Calculated properties

Within r²SCAN, NbW3 in Pm-3n is found to have a modulus of elasticity in shear of 90 GPa and a Young's modulus of 244 GPa. Ag7Au6Co7O26Rh6 in R-3 was studied in r2SCAN+U, where its modulus of elasticity in shear equals 58 GPa and its Young's modulus equals 156 GPa. HgNiO4Pt in P4122 was studied in r2SCAN+U, where its modulus of elasticity in shear equals 36 GPa and its Young's modulus equals 100 GPa. Ag3InZn2 in P-3m1 was studied in r²SCAN, where its modulus of elasticity in shear equals 21 GPa and its Young's modulus equals 60 GPa. Within r2SCAN+U, F6Ni2Pb in P-31m is found to have a modulus of elasticity in shear of 27 GPa and a Young's modulus of 73 GPa. Within r²SCAN, IrSi3Tc in P-4c2 is found to have a modulus of elasticity in shear of 126 GPa and a Young's modulus of 319 GPa. quaternary Heusler AlCoMnV in F-43m was studied in r²SCAN, where its modulus of elasticity in shear equals 148 GPa and its Young's modulus equals 366 GPa. Within r²SCAN, Be2MgN2 in P-3m1 is found to have a modulus of elasticity in shear of 182 GPa and a Young's modulus of 418 GPa. Within r2SCAN+rVV10, AgP2 in P21/c is found to have a modulus of elasticity in shear of 30 GPa and a Young's modulus of 79 GPa. NO2SrW in Pmma was studied in r²SCAN, where its modulus of elasticity in shear equals 115 GPa and its Young's modulus equals 294 GPa. Ge3Ir3NbTaV in Imm2 was studied in r²SCAN, where its modulus of elasticity in shear equals 81 GPa and its Young's modulus equals 214 GPa. Mo2NO3 in P21 was studied in r²SCAN, where its modulus of elasticity in shear equals 113 GPa and its Young's modulus equals 297 GPa. Within r2SCAN+rVV10, Se4Te3 in C2/c is found to have a modulus of elasticity in shear of 11 GPa and a Young's modulus of 28 GPa. Se2Te in P-3m1 was studied in r2SCAN+rVV10, where its modulus of elasticity in shear equals 19 GPa and its Young's modulus equals 47 GPa. Within r²SCAN, Ag2CdSiTe4 in I-4 is found to have a modulus of elasticity in shear of 14 GPa and a Young's modulus of 39 GPa. Within r²SCAN, TiNb2C3 in C2/m is found to have a modulus of elasticity in shear of 212 GPa and a Young's modulus of 514 GPa.